Computed values

HSE06 ΔSCF on r2SCAN geometries predicts that the nearest metal to an H on metal at an O vacancy holding one H (charge -1; with two electrons trapped on metals) in amorphous InGaZnO4 (cooled at 3 K/ps) (remark: not checked against measurements; a learned potential made the glass; without the cell's charged background, about 0.2 eV higher per unit of positive charge; some sites may ionize in a larger cell; most sites are probably less stable than at charge +1) has a core-level Zn 2p binding-energy shift (relative to its element's mean in the defect-free film, mean over 7 sites where that is Zn) of 0.06 eV, a core-level Zn 2p binding-energy shift (relative to its element's mean in the defect-free film, lowest of 7 sites where that is Zn) of -0.49 eV and a core-level Zn 2p binding-energy shift (relative to its element's mean in the defect-free film, highest of 7 sites where that is Zn) of 0.24 eV.